Within r2SCAN meta-GGA, Fe incorporated on Al or Ga sites at the AlN/GaN(0001) heterojunction interface (2.85×10¹⁴ per cm²) is found to have an energy of segregation to the interface from within GaN of -0.07 eV, an energy of segregation to the interface from within AlN of 0.00 eV, a partition energy E_part (in AlN − in GaN) of -0.07 eV and a band offset shift (AlN − GaN) of -0.07 eV.